DFT results

- orthorhombic Fe-Co-Pd-Ni compound Fe₃CoPdNi (space group Amm2, #38): DFT-PBEsol electronic DOS in a window of about ±0.2 eV centered on the Fermi energy 0.858 states/eV per atom, spin polarization ratio near the Fermi energy -53.03 %, highest spin moment of any atom 2.772 μB
- TaPbSe2 (space group P-6m2): DFT-r2SCAN electronic DOS in a window of about ±0.2 eV centered on the Fermi energy 0.403 states/eV per atom, mean Fermi speed 5.444 10⁵ m/s
- hexagonal carborundum (SiC) (space group P6₃/mmc, #194), (10-10) face, 9.9 Å film: WC electronic DOS in a window of about ±0.2 eV centered on the Fermi energy 0.413 states/eV per atom
- B2 CoFe (space group Pm-3m, #221): DFT-PBEsol electronic DOS in a window of about ±0.2 eV centered on the Fermi energy 0.700 states/eV per atom, mean Fermi speed 3.921 10⁵ m/s, spin polarization ratio near the Fermi energy -54.62 %, highest spin moment of any atom 2.795 μB; vs experiment: ordered moment 3.05 μB (ordered CsCl type, for Fe, approximate)
- tetragonal La-Rh-Cd compound La₂Rh₂Cd (space group P4/mbm, #127), (100) face, 7.6 Å film: DFT-r2SCAN electronic DOS in a window of about ±0.2 eV centered on the Fermi energy 0.568 states/eV per atom
- B20 rhodium monogermanide (space group P2₁3, #198), (001) face, 4.8 Å film: DFT-r2SCAN (remark: doubtful) electronic DOS in a window of about ±0.2 eV centered on the Fermi energy 0.270 states/eV per atom
- RuIrCo (space group Imm2), (100) surface, 5.4 Å film: DFT-PBE electronic DOS in a window of about ±0.2 eV centered on the Fermi energy 1.560 states/eV per atom, spin polarization ratio near the Fermi energy -4.52 %, highest spin moment of any atom 1.610 μB
- orthorhombic Co-Cu compound Co₃Cu₂ (space group Immm, #71): vdW-DF-cx electronic DOS in a window of about ±0.2 eV centered on the Fermi energy 1.063 states/eV per atom, spin polarization ratio near the Fermi energy -68.87 %, highest spin moment of any atom 1.593 μB
- tetragonal zirconium iron palladium silicide (ZrFePdSi₂) (space group I-4m2, #119), (100) face, 5.8 Å film: PBE+rVV10L (remark: doubtful) electronic DOS in a window of about ±0.2 eV centered on the Fermi energy 0.915 states/eV per atom
- orthorhombic Ti-Ta-Al compound TiTaAl₄ (space group Amm2, #38), (010) face, 3.9 Å film: DFT-r2SCAN electronic DOS in a window of about ±0.2 eV centered on the Fermi energy 0.512 states/eV per atom
- triclinic sodium lithium nickel oxide (Na₂LiNi₃O₆) (space group P-1, #2), (001) face, 12.4 Å film: DFT-PBEsol (remark: doubtful) electronic DOS in a window of about ±0.2 eV centered on the Fermi energy 0.211 states/eV per atom, spin polarization ratio near the Fermi energy 95.24 %
- FePd (space group P63/mmc), (10-10) surface, 4.6 Å film: DFT-PBEsol electronic DOS in a window of about ±0.2 eV centered on the Fermi energy 0.656 states/eV per atom, spin polarization ratio near the Fermi energy -51.18 %, highest spin moment of any atom 2.979 μB